DFT results

rhombohedral ScKO₂ [R3̄m]
functional: DFT (r2SCAN)
κ_L along the highest-κ direction at 300 K (r2SCAN, BTE): 11.31 W/mK

orthorhombic NbTlTeO₆ [Ima2]
functional: hybrid DFT (HSE06)
calculated E_gap: 4.1 eV

trigonal Sn₃GaBa₂ [P3m1], element: Ga
functional: r2SCAN, harmonic
lowest optical phonon frequency ω_opt(Γ) in r2SCAN (< 0 if imaginary): 56 1/cm
highest zone-centre mode frequency from r²SCAN, neglecting LO–TO splitting: 189 1/cm
lowest cell-doubling phonon frequency (r2SCAN, negative if imaginary): 33 1/cm
r²SCAN minimum phonon frequency (negative if imaginary, otherwise set to 0): 0 1/cm
max. phonon freq. (r2SCAN): 189 1/cm
average phonon frequency (r2SCAN): 96 1/cm

β-Li₃PO₄ [Pmn2₁]
functional: hybrid DFT (HSE06)
calculated minimum direct band gap: 8.10 eV
density ρ: 2.50 g/cm3
signed distance to the hull of all other phases (positive above): -145 meV atom⁻¹
lab value: density 2.46 g/cm³ (lithiophosphate, measured specific gravity); Li3PO4 (γ, Pnma): band gap 8.0 eV (single crystal)

tetragonal NbTaCu₆Te₈ [P4̄m2]
functional: r2SCAN with the gap of HSE06, with independent particles
largest principal refractive index in the long-wavelength limit: 3.04
WDD single-effective-oscillator energy E_o: 3.9 eV

(0 2 1)-oriented orthorhombic Cr₃Mo surface [Cmcm]
functional: DFT (r2SCAN)
E_surf: 2.7 J/m2

fcc Pt
functional: DFT (r2SCAN)
modulus of elasticity in shear: 50 GPa
Young's modulus (Y): 142 GPa
lab value: shear modulus 60.9 GPa (annealed), Young's modulus 168 GPa (293 K)

triclinic Pb₂Fe₁₃ [P1̄]
functional: r2SCAN, for the best-conducting or the mean polarisation
remark: above a zero of ε1 at 6.04 eV that is too damped to count
lowest plasmon energy (best-conducting or mean polarization): 14.79 eV